| Formula | System | Method | Remark | Energy to move that O into the electrode [eV] |
|---|---|---|---|---|
| (001)-oriented polar orthorhombic HfO$_2$ (space group Pca2_1) between short-circuited oxygen-terminated RuO$_2$(100) electrodes | 8 cation planes thick, rutile RuO2 strained to fit the film, abrupt single-domain model, polarization counted from cubic fluorite, polarized from bottom to top, with one O moved from the film's outermost layer into the electrode at the top interface, one per 79 Å², neutral cell | RPBE on r²SCAN+rVV10 geometries | the same calculation in r2SCAN+rVV10 missed its lab check; an electrode reconstructed; an energy is sensitive to spin | 5.35 |
| (001)-oriented polar orthorhombic Hf$_{0.5}$Zr$_{0.5}$O$_2$ (space group Pca2_1) between short-circuited niobium-terminated NbN(111) electrodes | 8 cation planes thick, ordered alloy, rock-salt NbN strained to fit the film, abrupt single-domain model, polarization counted from cubic fluorite, polarized from bottom to top, with one O moved from the film's outermost layer into the electrode at the top interface, one per 79 Å², neutral cell | spin-polarized r²SCAN+rVV10 on geometries relaxed without spin | the same calculation in r2SCAN+rVV10 missed its lab check; an electrode reconstructed; includes a change in the film far from the defect | 2.46 |
| short-circuited metal-ferroelectric-metal capacitor with (001)-oriented Pca21 HfO$_2$ and NiSi$_2$(110) electrodes | 8 cation planes thick, fluorite-type NiSi2 strained to fit the film, abrupt single-domain model, polarization counted from cubic fluorite, polarized from bottom to top, with one O moved from the film's outermost layer into the electrode at the top interface, one per 79 Å², neutral cell | LDA on r²SCAN+rVV10 geometries | the same calculation in r2SCAN+rVV10 missed its lab check; includes a change in the film far from the defect | 2.94 |
| (001)-oriented polar orthorhombic HfO$_2$ (space group Pca2_1) between short-circuited oxygen-terminated IrO$_2$(100) electrodes | 8 cation planes thick, rutile IrO2 strained to fit the film, abrupt single-domain model, polarization counted from cubic fluorite, polarized from bottom to top, with one O moved from the film's outermost layer into the electrode at the bottom interface, one per 79 Å², neutral cell | PBEsol with a finer k-mesh on r²SCAN+rVV10 geometries | the same calculation in r2SCAN+rVV10 missed its lab check; the electrode is strained by up to 5.1%; includes a slide or shear of the stack; the film became distorted at an interface | 4.49 |
| ferroelectric o-phase (Pca21) HfO$_2$ (001) layer between two grounded Ru (0001) contacts | 8 cation planes thick, hcp Ru strained to fit the film, abrupt single-domain model, polarization counted from cubic fluorite, polarized from bottom to top, with one O moved from the film's outermost layer into the electrode at the bottom interface, one per 79 Å², neutral cell | r²SCAN+rVV10 | this method missed its lab check; the electrode is strained by up to 6.4%; the moved atom left the layer that it was put in | 3.40 |